Calculated properties

Compound; Space group; Case; Theory; r²SCAN adsorption energy of Cl [eV]
TiNb5C6; C2/m; (111) surface; r²SCAN; -2.03